Calculated properties

When Ba3Ta4O12 (Im-3m, #229) is calculated with r2SCAN meta-GGA, the G is 121 GPa and the tensile modulus is 302 GPa.
When MgGa2GeN4 (I-4, #82) is calculated with r2SCAN meta-GGA, the G is 101 GPa and the tensile modulus is 257 GPa.
When Mn2InCr3Se8 (R-3m) is calculated with GGA-PBEsol, the G is 26 GPa and the tensile modulus is 69 GPa.
We ran r2SCAN meta-GGA on Nd2N (R-3m, #166) and found that its G is 20 GPa and its tensile modulus is 54 GPa.
We ran r2SCAN+U on perovskite YTiO3 (Pnma) and found that its G is 76 GPa and its tensile modulus is 202 GPa.
When CaAl2Ge2O8 (P-3) is calculated with r2SCAN meta-GGA, the G is 42 GPa and the tensile modulus is 111 GPa.
We ran r2SCAN meta-GGA on Ca2CuNiN2 (Pmmm) and found that its G is 56 GPa and its tensile modulus is 144 GPa.
When MgFeCrO4 (P4122, #91) is calculated with r2SCAN+U, the G is 86 GPa and the tensile modulus is 225 GPa.
We ran r2SCAN meta-GGA on Y3GaS6 (R3, #146) and found that its G is 24 GPa and its tensile modulus is 66 GPa.
We ran r2SCAN meta-GGA on ScHf3N (P3m1, #156) and found that its G is 68 GPa and its tensile modulus is 173 GPa.
We ran r2SCAN+U on alpha-VO(SO4) (P4/n) and found that its G is 49 GPa and its tensile modulus is 112 GPa.
When ZrWO4 (I41/amd) is calculated with r2SCAN meta-GGA, the G is 137 GPa and the tensile modulus is 354 GPa.
We ran r2SCAN meta-GGA on Ca3SnTe4 (R-3m, #166) and found that its G is 26 GPa and its tensile modulus is 64 GPa.
When Cu2HfIn (Fm-3m, #225) is calculated with r2SCAN meta-GGA, the G is 57 GPa and the tensile modulus is 149 GPa.
When Rb2TiTeS2 (Cmcm, #63) is calculated with r2SCAN+rVV10, the G is 15 GPa and the tensile modulus is 38 GPa.
When BaMg5Au2 (Immm, #71) is calculated with r2SCAN meta-GGA, the G is 20 GPa and the tensile modulus is 52 GPa.